DFT results

## reaction Ru(C2H5)Cp(CO)2* + O* → Ru(C2H4)Cp(CO)2* + OH* on Ru(10-15)
RPBE//rev-vdW-DF2 results
remark: this method puts whole depositions too far uphill
ΔEr (each adsorbed species calculated separately): -0.75 eV

## pristine Mo(110), reaction SiPh(OMe)3 → C9H13O3Si* + H* (by C-H scission; SiPh(OMe)3 = trimethoxy(phenyl)silane), 1.12 nm² supercell
optB88-vdW//r2SCAN+rVV10 results
remark: not checked against measurements
reaction energy to the adsorbed products, relative to the separated reactants: -4.21 eV

## the reaction Al(N(CH3)2)2(Me-amd)* → Al(N(CH3)2)2* + Me-amd* on Al/Co-terminated CoAl(110), Me-amd: N,N'-dimethylacetamidinate
RPBE//rev-vdW-DF2 results
remark: this method puts whole depositions too far uphill
ΔEr (each adsorbed species calculated separately): -0.79 eV

## OH-terminated α-cristobalite SiO₂(101), 4.9 single SiOH/nm², reaction O-SiMe2(NMe2)* + OH → O-SiMe2(NMeCH2)* + H2O (hydrogen abstraction by a radical; following O-H* + SiMe2(NMe2)2 → O-SiMe2(NMe2)* + HNMe2; the grafted Si is bonded to one O of the surface), 1.63 nm² surface cell
ωB97M-V//r2SCAN+rVV10 with a CCSD(T) cluster correction results
remark: not checked against measurements
reaction energy from separated reactants to separated products: -1.02 eV
product-complex energy relative to the separated reactants (products adsorbed, not yet desorbed): -1.23 eV
desorption energy E_des (gaseous product): 0.21 eV

## PO(a) → O(a) + P(a) dissociation step on the Rh(111) facet
rev-vdW-DF2 results
remark: not checked against measurements
ΔEr (each adsorbed species calculated separately): 0.19 eV